{"compound": "W(100) with one W atom 3.1 Å below the surface replaced by O", "system": "O displaced from the lattice site after relaxation", "method": "BEEF-vdW on rescaled rev-vdW-DF2 geometries", "remark": "the same calculation in rev-vdW-DF2 missed its lab check on pure metals", "substitution energy of O for W (O referenced to gas-phase H₂O minus H₂, W to solid W) [eV]": 3.28, "solute segregation energy (zero at the corresponding site 4.6 Å deep, negative where this site is more stable) [eV]": -0.40}
{"compound": "gamma-brass Cu₅Zn₈", "method": "r2SCAN+rVV10//rev-vdW-DF2", "remark": "not checked against measurements", "ΔH_f(298 K), harmonic approximation [eV atom⁻¹]": -0.130}